Calculated properties

BCl3 adsorbed on GaN(10-10), with one NH2 on each top Ga and one H on each top N, coverage 1.01 per nm², intact by r2SCAN+rVV10 (remark: not checked against measurements) => adsorption energy (negative if bound) -1.97 eV
TiF4* on F-precovered Al-terminated γ-TiAl(110) (17.5 F per nm²), surface cell area 1.37 nm² by rev-vdW-DF2 (remark: this method missed its lab check on clean surfaces; the surface itself rearranges; the layer rearranges into a lower form than its reference; an adsorbed state may be short-lived; the layer has a lower arrangement that the search missed; the search may have missed a lower arrangement of the layer; may include a further rebuilding of the surface) => adsorption energy (negative if bound) -0.30 eV
HI adsorbed on Ru/Si-terminated CsCl-type RuSi(110) precovered with 5.1 I per nm², 0.97 nm² cell by rev-vdW-DF2 (remark: this method missed its lab check on clean surfaces) => adsorption energy (negative if bound) -0.48 eV, change in adsorption energy from the clean surface (positive if weaker) 0.09 eV
RuCp2 adsorbed on bare amorphous HfO2, molecular adsorption, coverage 0.84 nm⁻² by ωB97M-V//r2SCAN+rVV10 (remark: not checked against measurements; one small patch, and a learned potential made the glass) => adsorption energy (negative if bound) -1.22 eV
pyridine adsorbate on a bare Ru(10-10) slab, molecular adsorption, coverage 1.09 nm⁻² by vdW-DF2 (remark: the same calculation in r2SCAN+rVV10 missed its lab check) => adsorption energy (negative if bound) -0.85 eV
Cu(hfac)(cod) adsorbed on Al-terminated θ-CuAl2(001) precovered with 1.6 hfac per nm², 1.83 nm² cell, cod: 1,5-cyclooctadiene, hfac: hexafluoroacetylacetonate by r2SCAN+rVV10//rev-vdW-DF2 (remark: the same calculation in rev-vdW-DF2 missed its lab check on clean surfaces; the surface itself rearranges; the layer rearranges into a higher form than its reference, and a lower one may exist; an adsorbed state may be short-lived; it may split as it lands) => adsorption energy (negative if bound) -2.91 eV
AlH3(N(CH3)3) adsorbed on Mo(110) precovered with 10.7 O per nm², 1.12 nm² cell by r2SCAN+rVV10//rev-vdW-DF2 (remark: the same calculation in rev-vdW-DF2 missed its lab check on clean surfaces; the layer rearranges into a higher form than its reference, and a lower one may exist; an adsorbed state may be short-lived; it may split as it lands; the layer has a lower arrangement that the search missed) => adsorption energy (negative if bound) -2.98 eV, change in adsorption energy from the clean surface (positive if weaker) 0.97 eV
Ir(CH2CHCH2)3/Ir(100) by rev-vdW-DF2 (remark: this method missed its lab check) => adsorption energy (negative if bound) -1.79 eV, formation energy (against Ir(s), CH4(g) and H2(g)) 8.97 eV